First-principles data

GGA-PBE run on Al2Co3Hf [P6/mmm] finished: net magnetization = 0.10 μB/atom
GGA-PBE run on hcp Re (remark: doubtful) finished: ⟨vF⟩ = 5.168 10⁵ m/s
GGA-PBE run on ordered In0.5Ga0.5Sb [P3m1] finished: mean atomic volume = 33.5 Å³ per atom
SevenNet-l3i5 (machine-learned potential) run on Ba2ZrVS6 [P-3m1] finished: ΔHf = -1.57 eV per atom
GGA-PBEsol run on SnHfGe2O8 [Cmm2], +2.25% biaxial strain parallel to (001), zero out-of-plane strain finished: static relative permittivity = 21.9
r²SCAN+D3(BJ)-ATM+SOC run on InS [Fm-3m] finished: density of states N(E) averaged over approximately EF ± 0.2 eV = 0.463 states/eV per atom
GGA-PBEsol run on FeGe2 [Fmmm], +2% biaxial strain in the (001) plane finished: mean atomic volume = 14.2 Å³ per atom
GGA-PBEsol run on ordered Sn1.5Si1.5N4 [Pm], (010) in-plane biaxial strain of +1.2% (remark: doubtful) finished: reciprocal of the direction-averaged inverse hole effective mass = 1.910 m₀